First-principles data

An O atom (bonded to 3 In and 1 Zn; 3.55 Å from the defect) at an O vacancy (charge +2; the missing O was bonded to 2 In and 2 Ga; nearest metals Ga at 2.2 Å, In at 2.3 Å, In at 2.5 Å, Ga at 2.8 Å and Zn at 3.3 Å) in non-crystalline In–Ga–Zn oxide with [In]:[Ga]:[Zn] = 4:1:1 was studied in r2SCAN (remark: not checked against measurements; a learned potential made the glass; includes a lasting rearrangement of the glass; without the cell's charged background, about 0.2 eV higher per unit of positive charge; with the core hole its sign may differ), where its initial-state chemical shift of the O 1s binding energy from its mean in the defect-free film equals 0.70 eV and its change in the atom's initial-state O 1s binding energy on introducing the defect equals 0.04 eV.
Within ωB97M-V//r2SCAN+rVV10, the reaction O-H* + O-SiH2(NHtBu)* → (O)2SiH2* + tBuNH2 (later ligand exchange; following O-H* + SiH2(NHtBu)2 → O-SiH2(NHtBu)* + tBuNH2; the grafted Si is bonded to one O of the surface) on (0001)-oriented α-Al2O3 with a hydroxylated surface, 15.3 bridge-bonded OH per nm² (lateral cell area of 1.37 nm²) (remark: not checked against measurements) is found to have a reaction energy to the separated products at the best site found of 0.52 eV.
BuNH2 adsorbed on α-cristobalite SiO2(101) with 2.4 OSiMe3 and 2.4 OH per nm² (0.61 intact molecules per nm²) was studied in r2SCAN+rVV10 (remark: not checked against measurements; one of several forms of this termination), where its adsorption energy E_ads (negative = exothermic) equals -0.95 eV.
Within LAK on r2SCAN geometries, an O atom (neighbours Ga at 1.80 Å (which has 4 O), Ga at 1.94 Å (5 O), Ga at 1.97 Å (3 O); 2.9 Å from the defect) at an O vacancy holding one H (charge 0; as H on metal; the missing O was bonded to 2 Ga and 2 Zn; nearest metals Ga at 1.9 Å, Zn at 2.1 Å, Ga at 2.1 Å, Zn at 3.2 Å and Ga at 3.2 Å) in amorphous Ga-Zn oxide (Ga:Zn = 2:1) (remark: not checked against measurements; a learned potential made the glass; this form is never the stable one in HSE06) is found to have a ¹⁷O Fermi contact term of -35.1 MHz, a smallest-magnitude ¹⁷O A-tensor principal component of -25.5 MHz, a ¹⁷O hyperfine principal value (intermediate in magnitude) of -25.6 MHz and a largest-magnitude principal component of the oxygen-17 hyperfine interaction of -54.1 MHz.
Within harmonic transition-state theory on RPBE//rev-vdW-DF2, MoCl4* → MoCl3* + Cl* on Mo(110) already carrying 10.7 × 10¹⁴ H adatoms/cm² (lateral cell area: 1.12 nm²) (remark: may be too fast, as any rise to the separated fragments isn't counted) is found to have a log10 of the reactive sticking coefficient at 300 °C, neglecting site blocking by the layer of 0.0.
An H atom (neighbours Ga at 1.58 Å (which has 4 O), Zn at 2.09 Å (4 O); nearest O at 2.66 and 2.70 Å) at an O vacancy holding one H (charge 0; as H on metal; the missing O was bonded to 1 Ga and 3 Zn; nearest metals Zn at 1.4 Å, Ga at 1.8 Å, Ga at 3.2 Å, Zn at 3.4 Å and Ga at 3.6 Å) in non-crystalline In–Ga–Zn oxide with [In]:[Ga]:[Zn] = 1:3:2 was studied in HSE06 on r2SCAN geometries (remark: a learned potential made the glass; this form is never the stable one in HSE06), where its integrated s spin density within the atom's PAW sphere equals 0.000 electrons.
An O atom (bonded to 1 In and 2 Zn; 3.21 Å from the defect) at an O vacancy holding one H (charge +1; as H on metal; the missing O was bonded to 1 In, 1 Ga and 2 Zn; nearest metals Zn at 2.0 Å, Zn at 2.0 Å, In at 2.2 Å, Ga at 2.5 Å and Zn at 3.4 Å) in non-crystalline In–Ga–Zn oxide with [In]:[Ga]:[Zn] = 1:1:2 was studied in r2SCAN (remark: such values missed their lab check; a learned potential made the glass), where its NQCC C_Q for ¹⁷O equals 3.82 MHz and its electric-field-gradient (EFG) asymmetry η equals 0.62.
Mg-site Pt (Pt_{Mg}) in MgO (No. 225) (lowest-energy configuration for each charge state) was studied in r2SCAN (remark: not checked against measurements), where its relaxation volume at charge +1, Fermi level at the top of the valence band equals 5.6 Å3 and its relaxation volume in charge state +1 with the Fermi level at the conduction band minimum equals 15.4 Å3.
Within harmonic transition-state theory on optB88-vdW//rev-vdW-DF2, the reaction CH* → C* + H* on Ni/Si-terminated NiSi(010) (axes b < a < c) (remark: the same calculation in rev-vdW-DF2 missed its lab check on barriers) is found to have a lg(k_fwd/s⁻¹) at 200 °C of 3.1, a lg(k_fwd/s⁻¹) at 300 °C of 4.9, a lg(k_fwd/s⁻¹) at 400 °C of 6.1 and a log10(k_rev/s⁻¹) at 300 °C, per site at unit coverages of 8.5.
Within r2SCAN+rVV10 with PBEsol's Born charges and ε∞, anatase-phase TiO2 with 1 Zn substituted for Ti and 1 O atom removed in a cell of 8 formula units (lowest-energy config. found, zero-stress cell, s.g. Cm, ideal-anatase axes a ≤ b, monodomain, const. strain, 0 K) (remark: this method missed its lab check; the cell is polar, so this may be a frozen ferroelectric's response) is found to have a lowest principal static dielectric constant of 22.2, an intermediate principal component of the diagonalized static dielectric tensor of 37.3 and a largest eigenvalue of the static dielectric tensor of 53.4.
The C-N pair (C_{O}–N_{O}) in monoclinic ZrO2 (No. 14) (O site (3 × Zr, 2.05–2.16 Å), q = +1) was studied in r2SCAN (remark: such values missed their lab check, which had only other elements), where its ΔEB(Zr 3d) w.r.t. perfect bulk (initial-state approx., 1 atom, 2.0 Å from defect center) equals -0.24 eV, its ΔEB(Zr 3d) w.r.t. perfect bulk (initial-state approx., 1 atom, 2.6 Å from defect center) equals 0.14 eV, its ΔEB(Zr 3d) w.r.t. perfect bulk (initial-state approx., 1 atom, 2.7 Å from defect center) equals 0.32 eV, its ΔEB(Zr 3d) w.r.t. perfect bulk (initial-state approx., 1 atom, 3.1 Å from defect center) equals 0.20 eV and its ΔEB(Zr 3d) w.r.t. perfect bulk (initial-state approx., 1 atom, 3.7 Å from defect center) equals 0.40 eV.
ZnO (P63mc) (wurtzite structure, in shear on (10-10) along [0001], other stresses relaxed) was studied in r2SCAN (remark: past the first instability in r2SCAN), where its minimum eigenvalue of the acoustic tensor at 31.5% shear strain equals -3.9 GPa.